compound; symmetry; case; functional; remark; result
Sr₅Ge₂Si; I4/mcm; neutral Ge vacancy (VGe), 32-atom cell, μ_i = μ_i(pure element); DFT-r2SCAN; -; energy of formation 2.0 eV
Ga₂Co; Fddd; (010) face, 6.5 Å thick layer; DFT-r2SCAN; -; WF 4.7 eV
Mg₄As₃P₅; P1; -; DFT-HSE06; -; MgP₂–MgAs₂ mixing energy (Pna21 endmembers as reference) 19.29 meV atom⁻¹
CoNi3CuAl5; P4mm; -; DFT-PBEsol; -; "electronic DOS in a window of about ±0.4 eV centered on the Fermi energy 0.416 states/eV per atom; spin polarisation in the vicinity of the Fermi level 3.13 %; highest spin magnetic moment among all atomic sites 0.371 μB"
RuMnCrAs; F-43m; (110) face, 8.3 Å thick layer; DFT-r2SCAN; -; total magnetic moment per atom 2.0 μB/atom
AlGa₄N₃P₂; C2; (100) face, 3.8 Å thick layer; DFT-HSE06; -; calculated band gap 0.4 eV
Al₃CuFe₂; P4/mmm; -; DFT-r2SCAN; -; "electronic DOS in a window of about ±0.2 eV centered on the Fermi energy 0.483 states/eV per atom; spin polarisation in the vicinity of the Fermi level -43.24 %; highest spin magnetic moment among all atomic sites 2.050 μB"
In₂Ti₆N; P-3m1; neutral In vacancy (VIn), 27-atom cell, μ_i = μ_i(pure element); DFT-HSE06; doubtful: it includes the strain energy of another functional's geometry; energy of formation 4.3 eV
Tl2ZrCl4Br2; C2/m; -; DFT-PBEsol; -; "v_t (polycrystal) 0.756 km s⁻¹; Θ_D (elastic) 82.57 K"
CuIrMg₄; P4/mmm; (101) face, 9.1 Å thick layer; HSE03; doubtful: it includes the strain energy of another functional's geometry; surface energy γ 1.2 J/m^2
Zn₂IrRuSc₂; Pm; -; DFT-r2SCAN; -; volume 16 Å3/atom
germanium(II) iodide; R-3m; nanosheet, 1L; DFT (LDA); -; effective mass of electrons 0.22 m_0
Zn₂CuTa; -; (110)-oriented film, thickness ~8 Å, Ni replacing the outermost Cu atoms; DFT-r2SCAN; -; WF 4.4 eV
GaNbZr; P4/nmm; (100) face, 5.7 Å thick layer; DFT-r2SCAN; -; "avg. NN distance r_NN 2.725 Å; geometric slab thickness excluding atomic radii 3.770 Å; shortest interatomic distance 2.698 Å"
Al₄In₂N₅As; P3m1; substitutional Pb impurity at the In site (PbIn) (site 2 of 2), 1 in every 8 substituted; DFT-PBEsol; -; substitutional energy 2.3 eV
Mg2LaZn2; -; (100) film, about 9 Å thick (on the ordered crystal's own axes); HISS; -; electronic DOS in a window of about ±0.2 eV centered on the Fermi energy 0.594 states/eV per atom
Sn₃AgCu₂Sb₃; R3; -; DFT (LDA); -; electronic DOS in a window of about ±0.4 eV centered on the Fermi energy 0.444 states/eV per atom
Ba₄SbTe₂Cl; I4/mmm; (100) face, 13.7 Å thick layer; N12; -; E_vac − E_VBM 3.0 eV
Cu₃AsTe₄; Pmn2₁; substitutional Sb impurity at the As site (SbAs), 1 in every 4 substituted; DFT-PBEsol; -; electronic DOS in a window of about ±0.4 eV centered on the Fermi energy 0.437 states/eV per atom
BiCaSe₂F; P4/nmm; -; r2SCANh; -; calculated band gap 1.3 eV
TlCl₂Br; Cm; nanosheet, 1L; PET-OMat-S+D3(BJ) (machine-learned potential); -; formation energy from the elements -0.8 eV/atom
Co₂RhMgC; Pmmm; substitutional Al impurity at the Mg site (AlMg), 1 in every 6 substituted; PBEsol+DMFT; -; "largest screened d-shell local moment in the paramagnetic phase 0.521 μB; max. instantaneous d moment 1.474 μB"
Ba₂Ge₂AsP₃; C2; -; DFT-r2SCAN; -; "v_t (polycrystal) 2.279 km s⁻¹; Θ_D (elastic) 253.6 K"
AuAgCs₃I; C2/c; -; WC; doubtful: it includes the strain energy of another functional's geometry; Cs₃Au₂I–Cs₃Ag₂I mixing energy (C2/c endmembers as reference) 1.026 meV atom⁻¹